Calculated properties

CdTe(110)/InGaO3(10-12) junction / r2SCAN+rVV10 with HSE06 band edges / valence offset (film less substrate): 3.00 eV / conduction offset (film less substrate): 0.990 eV
Pnma CaTiO3(010) on Pnma Ca2GeO4(010) / r2SCAN+rVV10 / work of separation: 1.52 J/m² / shortest distance across: 1.90 Å / interface dipole: 1.01 eV
In0.3125Ga0.6875As0.1875Sb0.8125/AlAs0.125Sb0.875 on GaSb(001) / HSE06 with spin–orbit coupling / electron barrier from the first layer into the second: 0.751 eV / hole barrier from the first layer into the second: 0.465 eV / calculated first layer's gap: 0.292 eV / calculated second layer's gap: 1.51 eV
BeRu2Ta (Fm-3m), partner: MgO(001) / r²SCAN / work of adhesion to MgO(001) by r2SCAN: 1.99 J/m² / wetting ratio with MgO(001) by r2SCAN: 0.34
Fm-3m ScB12(100) on Fm-3m SrO(100) / r2SCAN+rVV10 / shortest distance across: 1.50 Å / interface dipole: 4.29 eV
bcc W(110)/ZnF2(100), lattice match 2 / r2SCAN+rVV10 with HSE06 band edges (remark: this method failed a lab check: a barrier's change between two metals on one substrate) / electron barrier: 1.19 eV / hole barrier: 4.96 eV
ZrSi2/BeTe(110) contact / r²SCAN / interface energy: 0.719 J/m²
CaF2(111)/La3TaO7(110) junction / r2SCAN+rVV10 with HSE06 band edges / valence offset (film less substrate): -3.56 eV / conduction offset (film less substrate): 1.01 eV
Fm-3m ZrO2(110) on I-42d CuGaS2(110) / r2SCAN+rVV10 with HSE06 band edges / valence offset (film less substrate): -2.55 eV / conduction offset (film less substrate): 0.263 eV
AuInTi6 (Pm-3) / r²SCAN / largest atomic moment: 0.46 μB / magnetisation: 0.00 T / size of the spin polarisation at Fermi level: 0.00 % / lead of parallel spins over the best other order: -10 meV per magnetic atom
Fd-3m ZnGa2O4(111) on P-3m1 Ba3MgNb2O9(0001) / r2SCAN+rVV10 with HSE06 band edges / valence offset (film less substrate): 0.352 eV / conduction offset (film less substrate): 0.513 eV
Zr(0001) on top of CuS(0001) / r2SCAN+rVV10 / work of separation: 4.59 J/m² / shortest distance across: 2.38 Å / contact potential: 0.632 eV